Simulation summary

Task: estimate the PBE result for RuSi2 (space group Fm-3m) (on the lattice of NiSi2).
Answer: DOS within ~0.2 eV of E_F 0.640 states/eV per atom, mean Fermi speed 6.298 10⁵ m/s, C11 253.6 GPa, C12 279.1 GPa and C44 -43.89 GPa

Q: What does r2SCAN+SOC give for Th2SbN2 (space group I4/mmm) ((001) biaxial strain, ε = -3%)?
A: The DOS within ~0.2 eV of E_F is 0.177 states/eV per atom, the strain energy is 26.15 meV atom⁻¹ and the mean biaxial stress (tension positive) is -6.355 GPa.

Task: estimate the PET-OMAD-S (machine-learned potential) result for wurtzite cadmium selenide (remark: without LO-TO splitting).
Answer: highest-frequency Γ mode without LO–TO splitting 184 cm⁻¹

Q: What does AM05 give for GeSi5 (space group I-4m2) (P = 4 GPa)?
A: The volume per atom is 20 Å^3/atom.

Q: What does GFN1-xTB (tight binding) give for Al4P2AsSb (space group P-42m) (-3.6% uniaxial strain along [110])?
A: The volume per atom is 22 Å^3/atom.

Q: What does GW (G0W0@PBE) give for In2AlP2As (space group P3m1) ((0001) biaxial strain, ε = -1.5%)?
A: The computed minimum direct band gap is 1.446 eV.

Task: estimate the EAM (force field) result for Co3Al (space group P-3m1) (ε_[11-20] = -3%, uniaxial).
Answer: strain energy 2.493 meV atom⁻¹ and longitudinal stress in uniaxial tension (+) or compression (−) -3.075 GPa

Task: estimate the PBEsol result for Rb4ZnPAs (space group R3m).
Answer: volume per atom 38 Å^3/atom

Task: estimate the optB88-vdW result for CuAl3 (space group C2/m).
Answer: DOS within ~0.2 eV of E_F 0.334 states/eV per atom and mean Fermi speed 11.34 10⁵ m/s

Task: estimate the LDA result for InS (space group P63/mmc).
Answer: computed VBM–CBM gap 0.7 eV
When InS (orthorhombic, Pnnm) is measured, the band gap is 1.9 eV.

Task: estimate the PET-MAD-S 1.6 (machine-learned potential) result for cadmium metal (Cd) (space group R-3m).
Answer: C11 62.06 GPa, C12 52.51 GPa, C13 37.24 GPa, C33 43.87 GPa and C44 -8.90 GPa

Task: estimate the PBE result for SrCo3O4 (space group Pm-3m).
Answer: lowest ω_opt(Γ) (< 0 if imaginary) -214.8 cm⁻¹

Q: What does PET-MAD-S 1.6+D3(BJ) (machine-learned potential) give for lithium metasilicate (Li2SiO3) (space group Cmc2_1) ((001) biaxial strain, ε = -1.2%)?
A: The strain energy is 1.611 meV atom⁻¹ and the mean biaxial stress (tension positive) is -2.334 GPa.

Task: estimate the MACE-MPA-0 (machine-learned potential) result for Pb3ZrHf2O9 (space group P-3m1).
Answer: lowest ω_opt(Γ) (< 0 if imaginary) -126.2 cm⁻¹

Q: What does HSEsol give for Rh3O4 (space group Fd-3m)?
A: The magnetic moment is 0.0 μ_B/atom.

Q: What does r2SCAN give for CdZnSSe (space group Pmm2)?
A: The formation enthalpy is -0.8 eV per atom.

Q: What does PBE give for Hf2ZrTiO8 (space group I-42m) (ε_[100] = -0.8%, uniaxial)?
A: The unit-cell edge length c is 10.54 Å, the density is 7.752 g/cm³, the mean NN distance is 1.979 Å, the shortest Hf–neighbor distance in the first coordination shell is 2.042 Å, the longest Hf bond length in the first coordination shell is 2.049 Å and the mean strain normal to the load axis is 0.365 %.

Task: estimate the rev-vdW-DF2 result for Cr4OSe3Cl4 (space group Pmm2).
Answer: max. atomic spin moment m_s 3.101 μ_B

Q: What does PBE give for NaLi2CuTiSe4 (space group P-42m) (remark: doubtful)?
A: The reciprocal of the direction-averaged inverse hole effective mass is 1.528 m_0.

Q: What does MACE-MPA-0 (machine-learned potential) give for BaCaRu2O6 (space group P4/mmm)?
A: The volume per atom is 13 Å^3/atom.

Q: What does SevenNet-0 (machine-learned potential) give for ordered InP0.5Sb0.5 (space group P3m1) ((10-10) biaxial strain, ε = -1.2%)?
A: The strain energy is 1.524 meV atom⁻¹ and the mean biaxial stress (tension positive) is -0.657 GPa.

Q: What does PET-OMat-S (machine-learned potential) give for Ti4Ir7Ge6 (space group Im-3m)?
A: The volume per atom is 15 Å^3/atom.

Task: estimate the PBE result for YSc3Al2N6 (space group P-3m1).
Answer: total energy minus that of the P3m1 configuration in which 17% of pairs are unlike 2.815 meV atom⁻¹

Q: What does MACE-MPA-0 (machine-learned potential) give for FePdPt2 (space group Pmmm) ([010], [100] shear strain component = +1.5%)?
A: The strain energy is 1.196 meV atom⁻¹ and the shear component of the stress tensor is 1.715 GPa.